Simulation summary

r²SCAN+rVV10 gives BAs(110) covered by SnO2(110) a work of separation per unit area of 1.27 J m⁻², a shortest interatomic distance across the interface of 1.39 Å and an interface dipole potential step ΔV of 0.94 eV.

r²SCAN+rVV10 predicts that the YTaO4(−111)/Pd(111) interface (remark: this method failed a lab check: a work of adhesion's change between two substrates) has an interface separation energy of 1.11 J m⁻², an adhesion work (no more than twice the surface energy of the metal) of 1.11 J m⁻² and a wetting angle θ of 114 deg.

r²SCAN+rVV10 predicts that Ta3Al2C(100) covered by YB4(001) has a work of separation per unit area of 4.02 J m⁻², a shortest interatomic distance across the interface of 1.63 Å and a Φ(YB4) − Φ(Ta3Al2C) of 0.31 eV.

r²SCAN+rVV10 gives TiAl3(101) covered by Cu3Sn(100) a work of separation per unit area of 2.92 J m⁻², a shortest interatomic distance across the interface of 2.42 Å and a Φ(Cu3Sn) − Φ(TiAl3) of 0.24 eV.